GGA-PBEsol gives Vac_Au^{0} in AuZn (space group P213, no. 198) (Zn-rich environment, 32 atoms per supercell) a formation energy E_f of 0.59 eV. r²SCAN predicts that Vac_C^{0} in KAgCO3 (space group Pcca, no. 54) (supercell size: 24 atoms, reference: pure elements) has a formation energy E_f of 7.90 eV.